Calculated properties

* MoP [No. 194]: PET-MAD-S 1.6 (machine-learned potential) energy of formation -0.69 eV/atom
* La2Co3 [No. 64]: PET-OMat-S (machine-learned potential) energy of formation -0.07 eV/atom
* Li2TaNbO6 [R-3]: MS2 (remark: doubtful: it includes the strain energy of another functional's geometry) energy of formation -2.68 eV/atom
* GeBi2Te4 [No. 160]: DFT (LDA) energy of formation -0.17 eV/atom; vs expt.: GeBi2Te4 (R-3m): formation enthalpy = -114 kJ/mol
* Hf5NbC6 [No. 12]: BLYP (remark: doubtful: it includes the strain energy of another functional's geometry) energy of formation -1.00 eV/atom
* SrAu2O4 [No. 88]: MACE-MPA-0 (machine-learned potential) energy of formation -1.21 eV/atom
* Hf2SSe2Te [No. 6], two-dimensional structure, 1-layer: rev-vdW-DF2 energy of formation -1.22 eV/atom
* Ba2GeSe2Te2 [No. 11]: RPBE (remark: doubtful: it includes the strain energy of another functional's geometry) energy of formation -1.19 eV/atom